Simulation summary

## Ba4Fe3HfO12 (Im-3)
DFT (r2SCAN) results
gain of a spin spiral over the lowest collinear order: 0.0 meV per magnetic atom
twist of the spin spiral: 0 ° per nm
angle from collinear of the spiral's nearest spins that turn: 0.00 °
share of a twist's cost that competing couplings take away: 90 %

## ZnFeInO4 (#156)
r²SCAN+U+rVV10 results
gain of a spin spiral over the lowest collinear order: 14.7 meV per magnetic atom
twist of the spin spiral: 728 ° per nm
period of the spin spiral: 5 Å
angle from collinear of the spiral's nearest spins that turn: 60 °

## olivine LiCoPO4
r²SCAN+U results
gain of a spin spiral over the lowest collinear order: 0.0 meV per magnetic atom
share of a twist's cost that competing couplings take away: 85 %
angle from collinear of the spiral's nearest spins that turn: 0.00 °
twist of the spin spiral: 0 ° per nm

## MnInGaO4 (#160)
r²SCAN+U+rVV10 results
gain of a spin spiral over the lowest collinear order: 10.1 meV per magnetic atom
twist of the spin spiral: 361 ° per nm
period of the spin spiral: 10 Å
angle from collinear of the spiral's nearest spins that turn: 60 °

## CuCl2 (Pnnm)
r²SCAN+rVV10 results
gain of a spin spiral over the lowest collinear order: 3.1 meV per magnetic atom
twist of the spin spiral: 201 ° per nm
period of the spin spiral: 18 Å
angle from collinear of the spiral's nearest spins that turn: 67 °